rhombohedral NaBaSc(BO$_{3}$)$_{2}$ [R$\bar{3}$] | r²SCAN | E$_{f}$ -3.0 eV atom⁻¹
cubic La$_{3}$IrIn [Pm$\bar{3}$m] | GGA-PBE | E$_{f}$ -0.4 eV atom⁻¹
triclinic HgFe$_{12}$O$_{13}$Cl$_{12}$ [P$\bar{1}$] | r²SCAN+U+rVV10 | E$_{f}$ -1.4 eV atom⁻¹
tetragonal V$_{9}$Pt [P4/m] | GGA-PBE | E$_{f}$ -0.2 eV atom⁻¹
PtIn2 [I4/mcm] | GGA-PBE | E$_{f}$ -0.4 eV atom⁻¹
trigonal HgNb$_{2}$Te$_{4}$ [P3m1] | vdW-DF3-opt2 | E$_{f}$ -0.3 eV atom⁻¹
cubic CaSc$_{2}$Se$_{4}$ [Fd$\bar{3}$m] | r²SCAN | E$_{f}$ -2.0 eV atom⁻¹
trigonal NaCu$_{4}$S$_{4}$ [P$\bar{3}$m1] | GGA-PBE | E$_{f}$ -0.4 eV atom⁻¹
tetragonal NaSrMgAg [P4/nmm] | r²SCAN | E$_{f}$ -0.2 eV atom⁻¹
tetragonal Cu$_{2}$BrCl [I$\bar{4}$2d] | r²SCAN+rVV10 | E$_{f}$ -0.4 eV atom⁻¹
cubic CeS [Fm$\bar{3}$m] | r²SCAN | E$_{f}$ -2.3 eV atom⁻¹; vs measured: formation enthalpy -459.4 kJ/mol (298 K)
orthorhombic Ni$_{2}$Sb [Pnma] | r²SCAN | E$_{f}$ 0.0 eV atom⁻¹
tetragonal Tl$_{2}$MgCl$_{4}$ [I4/mmm] | r²SCAN | E$_{f}$ -1.6 eV atom⁻¹
rhombohedral Ba$_{2}$Sc$_{2}$Cu$_{13}$ [R3m] | r²SCAN | E$_{f}$ -0.1 eV atom⁻¹
hexagonal UPtAl [P$\bar{6}$2m] | r²SCAN | E$_{f}$ -0.9 eV atom⁻¹
rhombohedral SrUO$_{4}$ | r²SCAN+rVV10 | E$_{f}$ -3.5 eV atom⁻¹; vs measured: formation enthalpy -1989.6 kJ/mol, or -3.4368 eV/atom (α, 298.15 K, solution calorimetry)
tetragonal ReMn$_{2}$Ni$_{3}$ [P4/mmm] | GGA-PBE | E$_{f}$ -0.1 eV atom⁻¹
cubic LaAu [Pm$\bar{3}$m] | GGA-PBE | E$_{f}$ -0.8 eV atom⁻¹
tetragonal Rh$_{2}$BeH$_{2}$ [I4/mmm] | GGA-PBE | E$_{f}$ -0.2 eV atom⁻¹
K2NiF4-type Ba$_{2}$SnO$_{4}$ | r²SCAN | E$_{f}$ -2.6 eV atom⁻¹
tetragonal NaRuAs [P4/nmm] | r²SCAN+rVV10 | E$_{f}$ -0.5 eV atom⁻¹
orthorhombic SnTeO$_{5}$ [C222$_{1}$] | r²SCAN | E$_{f}$ -1.3 eV atom⁻¹
tetragonal LiBiO$_{2}$ [P4/nmm] | HSE06+D3 | E$_{f}$ -1.5 eV atom⁻¹
orthorhombic LaOBr [Cmcm] | r²SCAN+D4 | E$_{f}$ -3.3 eV atom⁻¹